β-Be: theory against experiment

### Lattice constant a
| source | value | notes |
|---|---|---|
| DFT (PBEsol) | 2.495 Å | calculated |
| DFT (r2SCAN) | 2.502 Å | calculated |
| expt. | 2.551 Å | β (bcc), phase stable above 1523 K |

### Density
| source | value | notes |
|---|---|---|
| DFT (r2SCAN) | 1.92 g/cm³ | calculated |
| DFT (PBEsol) | 1.927 g/cm³ | calculated |
| expt. | 1.806 g/cm³ | bcc, 1523 K |